Computed values

Compound; Space group; Case; Theory; Remark; Result
hexagonal In₂NP; P-6m2; -; r2SCAN+rVV10; doubtful; mean density of states in a window of roughly ±0.2 eV centred on EF 0.135 states/eV per atom
tetragonal Pb₂NiN₂; I4/mmm; at 8 gigapascals; LDA; -; mean density of states in a window of roughly ±0.2 eV centred on EF 0.828 states/eV per atom
AgIn2; R3m; -; PBE+D3(BJ)+SOC; -; mean density of states in a window of roughly ±0.2 eV centred on EF 0.397 states/eV per atom
hexagonal MnWSn; P6₃/mmc; keeping the MnFeSn lattice; LDA; -; "mean density of states in a window of roughly ±0.2 eV centred on EF 0.643 states/eV per atom; spin polarization P close to the Fermi level 0.67 %; maximum local spin moment 2.031 μB"
monoclinic Si₂Ge₂C; Cm; -; RPBE; doubtful; mean density of states in a window of roughly ±0.2 eV centred on EF 0.070 states/eV per atom
monoclinic PdNiZnAg; Cm; keeping the PdNiAuAg lattice; LDA; -; "mean density of states in a window of roughly ±0.2 eV centred on EF 0.676 states/eV per atom; average Fermi velocity 4.072 10⁵ m/s"
orthorhombic ordered Sn₀.₄Ge₀.₃Si₀.₃; Imm2; under uniaxial strain of -0.75% in the [001] direction; PBEsol; doubtful; mean density of states in a window of roughly ±0.2 eV centred on EF 0.080 states/eV per atom
tetragonal PtIrGeSi; P4mm; -; PBE; -; "mean density of states in a window of roughly ±0.2 eV centred on EF 0.380 states/eV per atom; average Fermi velocity 5.263 10⁵ m/s"